Computed values

- AlB2P3O12 in P1: DFT-r2SCAN volume 14 Å³ per atom
- LaDyAl2O6 in R32: DFT-r2SCAN volume 11 Å³ per atom